First-principles data

## Sc<sub>3</sub>Si<sub>5</sub> [P-62m]
r2SCAN results
mean ε2 of the transitions between bands from 800 to 2500 nm: 41.5
mean absorption of a small sphere in water from 700 to 1350 nm: 4.2 μm² per μm³
mean absorption of a small sphere in water from 400 to 700 nm: 10.1 μm² per μm³